DFT results

- Ag2In (space group I4/mmm): r2SCAN meta-GGA mean Bader charge (Ag) -0.18 e, mean Bader charge (In) 0.36 e
- K2PdBr4F2 (space group C2/m, no. 12): r2SCAN+rVV10 electron effective mass 0.73 m_e
- intermetallic Pd15Cu4In (space group P4/mmm, no. 123): r2SCAN meta-GGA reflectance (450 nm) 63 %, reflectance (550 nm) 66 %, reflectance (633 nm) 67 %, reflectance (650 nm) 68 %
- NiCuAu4 (space group C2/m): r2SCAN meta-GGA formation energy 0.07 eV/atom
- Y4SiN3 (space group P6_3/mmc, no. 194): r2SCAN meta-GGA mean Bader basin volume (Y) 13.9 Å³, mean Bader basin volume (Si) 29.5 Å³, mean Bader basin volume (N) 16.4 Å³
- Ni2FeS4 (nickel iron sulfide) (space group Fd-3m, no. 227): r2SCAN meta-GGA interband ε2 (0.5 eV) 25, interband ε2 (0.75 eV) 12, interband ε2 (1 eV) 14, interband ε2 (1.25 eV) 7.8, interband ε2 (1.5 eV) 16, interband ε2 (2 eV) 18
- PbBiO2I (space group I4mm, no. 107): r2SCAN shifted to the HSE06 gap refractive index at 589 nm (across c) 2.71, refractive index at 589 nm (along c) 2.55
- Na3Hg2 (space group P42/mnm): r2SCAN meta-GGA reflectance (450 nm) 39 %, reflectance (550 nm) 73 %, reflectance (633 nm) 76 %, reflectance (650 nm) 76 %
- Au5ZnBi (space group P4/mmm): r2SCAN meta-GGA formation energy -0.02 eV/atom
- intermetallic CaPd4In3 (space group P4/mmm, no. 123): r2SCAN meta-GGA states at the Fermi level 0.38 per eV per atom
- Y4GaGe3 (yttrium gallium germanide) (space group Pmm2, no. 25): r2SCAN meta-GGA colour CIELAB (L*) 71, colour CIELAB (a*) -2, colour CIELAB (b*) -2, colour CIELAB (C*) 3
- intermetallic Sc11Fe4In9 (space group Cmmm, no. 65): r2SCAN meta-GGA formation energy -0.40 eV/atom
- Ti5Si2As2 (space group Cmce, no. 64): r2SCAN meta-GGA field gradient Vzz (Si) 1.94 ×10²¹ V/m², field gradient's asymmetry (Si) 0.07, field gradient Vzz (As) 4.49 ×10²¹ V/m², field gradient's asymmetry (As) 0.54, quadrupole coupling size (As) 33.8 MHz, highest NQR line (As) 17.7 MHz
- MnTi3Sb2(PO4)6 (space group P1, no. 1): HSE06 hybrid DFT computed least direct gap 1.44 eV, computed band gap with spin-orbit coupling 1.44 eV
- Mg2Au5Al (space group Pbam): r2SCAN meta-GGA states at the Fermi level 0.25 per eV per atom
- Ag2MgF5 (space group Pbcn): r2SCAN meta-GGA bulk modulus 38 GPa